Calculated properties

[DFT-HSE06] tetragonal Nb4N3, boron replacing nitrogen (site 2 of 2), 1-in-15 replacement: electronic DOS in a window of about ±0.4 eV centered on the Fermi energy = 0.340 states/eV per atom